{"compound": "Zr2NbB6", "space_group": "#166", "system": "keeping the NbW2B6 lattice", "method": "rMS-RPBEl", "DOS within ~0.2 eV of EF [states/eV per atom]": 0.192}
{"compound": "LuIrAl", "space_group": "#189", "system": "under biaxial strain of -1.2% in the (0001) plane", "method": "r2SCAN", "DOS within ~0.2 eV of EF [states/eV per atom]": 0.625, "energy difference ΔE with respect to the unstrained lattice [meV atom⁻¹]": 0.720, "mean in-plane stress σ∥ (positive = tensile) [GPa]": -0.484}
{"compound": "Nb2PtPd3", "space_group": "#25", "system": "under biaxial strain of -0.75% in the (100) plane", "method": "PBEsol", "DOS within ~0.2 eV of EF [states/eV per atom]": 0.615, "energy difference ΔE with respect to the unstrained lattice [meV atom⁻¹]": 2.225, "mean in-plane stress σ∥ (positive = tensile) [GPa]": -3.082}
{"compound": "Cd2WMoN4", "space_group": "P-6m2", "method": "rSCAN", "DOS within ~0.2 eV of EF [states/eV per atom]": 0.105}
{"compound": "B2 TiRu", "system": "ε = -1.5% along [111], all other strain components zero", "method": "r2SCAN", "DOS within ~0.2 eV of EF [states/eV per atom]": 0.233, "mean carrier speed at the Fermi energy [10⁵ m/s]": 7.101, "energy difference ΔE with respect to the unstrained lattice [meV atom⁻¹]": 4.194, "uniaxial stress σ (positive in tension) [GPa]": -5.485}
{"compound": "SiZr2N", "space_group": "#71", "method": "rMS-RPBEl", "DOS within ~0.2 eV of EF [states/eV per atom]": 0.516, "mean carrier speed at the Fermi energy [10⁵ m/s]": 3.748}
{"compound": "MnWN2", "space_group": "#194", "method": "r2SCAN", "DOS within ~0.2 eV of EF [states/eV per atom]": 0.151, "largest local magnetic moment (spin contribution) [μB]": 4.239}
{"compound": "ScTi4Al5", "space_group": "#123", "method": "MS0", "DOS within ~0.2 eV of EF [states/eV per atom]": 0.721, "spin polarization P close to the Fermi level [%]": 8.99, "largest local magnetic moment (spin contribution) [μB]": 0.362}
{"compound": "Y4AlS3", "space_group": "#139", "method": "r2SCAN+SOC", "DOS within ~0.2 eV of EF [states/eV per atom]": 0.249}
{"compound": "V2NbGa2", "space_group": "#127", "system": "ε_[110] = -0.8%, uniaxial", "method": "HSE12+SOC", "DOS within ~0.2 eV of EF [states/eV per atom]": 0.330}
{"compound": "TaW2S6", "space_group": "#8", "system": "ε_[010] = +1.6%, uniaxial", "method": "rev-vdW-DF2", "DOS within ~0.2 eV of EF [states/eV per atom]": 0.316, "energy difference ΔE with respect to the unstrained lattice [meV atom⁻¹]": 2.788, "uniaxial stress σ (positive in tension) [GPa]": 3.168}
{"compound": "Hf2Rh6C", "space_group": "#225", "method": "WC", "DOS within ~0.2 eV of EF [states/eV per atom]": 0.650}
{"compound": "iridium monosilicide (IrSi)", "space_group": "#14", "method": "HSE12s", "DOS within ~0.2 eV of EF [states/eV per atom]": 0.030}
{"compound": "TaMoCo", "space_group": "#107", "method": "PBEsol", "DOS within ~0.2 eV of EF [states/eV per atom]": 1.276, "mean carrier speed at the Fermi energy [10⁵ m/s]": 2.758, "spin polarization P close to the Fermi level [%]": -4.25, "Hill shear modulus [GPa]": 46.81, "Young's modulus E in the Hill approximation [GPa]": 131.4, "largest local magnetic moment (spin contribution) [μB]": 1.113}
{"compound": "BaAgSn6", "space_group": "#123", "method": "PBEsol+D3", "DOS within ~0.2 eV of EF [states/eV per atom]": 0.431}
{"compound": "hcp Ni", "space_group": "P63/mmc", "method": "PBEsol", "DOS within ~0.2 eV of EF [states/eV per atom]": 2.007, "spin polarization P close to the Fermi level [%]": -83.11, "Hill shear modulus [GPa]": 88.83, "Young's modulus E in the Hill approximation [GPa]": 235.7, "elastic modulus C11 [GPa]": 371.5, "elastic modulus C12 [GPa]": 166.6, "measured": "Ni (Fm-3m): shear modulus 80 GPa, Young's modulus 200 GPa (annealed)"}
{"compound": "shandite-type Rh3Pb2S2", "system": "under biaxial strain of +0.8% in the (0001) plane", "method": "TPSS", "DOS within ~0.2 eV of EF [states/eV per atom]": 0.572}
{"compound": "V3Ru3Ga2", "space_group": "#160", "method": "LDA", "remark": "doubtful: the average over energy may be far from the value at the Fermi level itself, and can even change the other way", "DOS within ~0.2 eV of EF [states/eV per atom]": 0.686}
{"compound": "SrLaZn2Si2", "space_group": "#164", "system": "under biaxial strain of +0.75% in the (0001) plane", "method": "SG4", "DOS within ~0.2 eV of EF [states/eV per atom]": 0.431, "energy difference ΔE with respect to the unstrained lattice [meV atom⁻¹]": 1.046, "mean in-plane stress σ∥ (positive = tensile) [GPa]": 1.142}
{"compound": "Cu4Al3", "space_group": "C2/m", "method": "HISS", "DOS within ~0.2 eV of EF [states/eV per atom]": 0.189}
{"compound": "LaGeTeO6", "space_group": "P312", "method": "r2SCAN", "remark": "doubtful: the average over energy may be far from the value at the Fermi level itself, and can even change the other way", "DOS within ~0.2 eV of EF [states/eV per atom]": 0.492}
{"compound": "hexagonal close-packed tantalum", "method": "rMS-RPBEl", "DOS within ~0.2 eV of EF [states/eV per atom]": 1.283, "total energy with respect to the Cccm structure [meV atom⁻¹]": 185.7}
{"compound": "Ti3Ir", "space_group": "#123", "method": "PBEsol", "DOS within ~0.2 eV of EF [states/eV per atom]": 1.511, "mean carrier speed at the Fermi energy [10⁵ m/s]": 2.821, "Hill shear modulus [GPa]": 68.00, "Young's modulus E in the Hill approximation [GPa]": 181.1, "total energy with respect to the Pm-3n structure [meV atom⁻¹]": 56.38, "polycrystalline Poisson's ratio ν (Hill average)": 0.332}
{"compound": "CuAuSn8", "space_group": "C222", "system": "+1.6% biaxial strain in the (010) plane", "method": "PBEsol", "DOS within ~0.2 eV of EF [states/eV per atom]": 0.458, "energy difference ΔE with respect to the unstrained lattice [meV atom⁻¹]": 3.128, "mean in-plane stress σ∥ (positive = tensile) [GPa]": 1.440}
{"compound": "PtMo2Si2", "space_group": "C2/m", "system": "on the lattice of CoMo2Si2", "method": "r2SCAN", "DOS within ~0.2 eV of EF [states/eV per atom]": 0.486}
{"compound": "Nb3Al4", "space_group": "#139", "method": "PBEsol", "DOS within ~0.2 eV of EF [states/eV per atom]": 0.794}
{"compound": "Hf4TiCr", "space_group": "Amm2", "method": "r2SCAN", "DOS within ~0.2 eV of EF [states/eV per atom]": 1.161}
{"compound": "Mg6CuGa", "space_group": "Amm2", "system": "+0.75% shear strain between [100] and [010]", "method": "PBEsol", "remark": "doubtful: the k-mesh, or the interpolation on it, may be too coarse", "DOS within ~0.2 eV of EF [states/eV per atom]": 0.292}
{"compound": "Ca2CrO4", "space_group": "#139", "method": "r2SCAN+SOC", "DOS within ~0.2 eV of EF [states/eV per atom]": 0.353, "largest local magnetic moment (spin contribution) [μB]": 1.942, "magnitude of the largest atomic orbital magnetic moment [μB]": 0.030}
{"compound": "Co4NiSi5", "space_group": "#83", "method": "r2SCAN", "DOS within ~0.2 eV of EF [states/eV per atom]": 0.427, "spin polarization P close to the Fermi level [%]": -17.00, "largest local magnetic moment (spin contribution) [μB]": 0.419}
{"compound": "Co4AgFe", "space_group": "#25", "method": "OFR2", "DOS within ~0.2 eV of EF [states/eV per atom]": 0.870, "spin polarization P close to the Fermi level [%]": -66.14, "largest local magnetic moment (spin contribution) [μB]": 2.775}
{"compound": "YZr8", "space_group": "#191", "method": "v2-sregTM", "DOS within ~0.2 eV of EF [states/eV per atom]": 0.734}